First-principles data

formula, space group, system, theory, remark, result, lab value
Fe8Hg, #139, -, PET-OMat-S (machine-learned potential), without LO-TO splitting, maximum zone-center phonon frequency (no LO-TO splitting) 308 cm⁻¹, -
VTiAs2, #26, -, r²SCAN, -, formation energy from the elements -0.76 eV/atom, -
Cr3Se4, #2, "+3% biaxial strain parallel to (001), zero out-of-plane strain", HISS, -, largest local spin magnetic moment μ_spin 3.425 μ_B, "unstrained Cr3Se4 (C2/m): ordered moment 4 μB (for Cr, 4.2 K, Cr I site)"
In2Ga2PSb3, P-4m2, on the lattice of In2Al2PSb3, PET-OMat-S (machine-learned potential), -, Hill shear modulus 25.32 GPa; E_VRH 63.83 GPa; elastic stiffness constant C11 84.63 GPa; elastic stiffness constant C12 16.94 GPa; elastic stiffness constant C13 32.61 GPa; elastic stiffness constant C33 66.36 GPa, -
AgCd2AlS4, #40, -, HSEsol, -, calculated E_gap 1.83 eV, -
TaCu3, #59, -, BEEF-vdW, -, mean density of states in a window of roughly ±0.4 eV centred on E_F 0.392 states/eV per atom, -
WCo6, #139, -, TM, doubtful: it includes the strain energy of another functional's geometry, formation energy from the elements 0.10 eV/atom, -
MgZnSeTe, #9, -, r²SCAN, -, m_h* (harmonic average over directions) 0.435 m0, -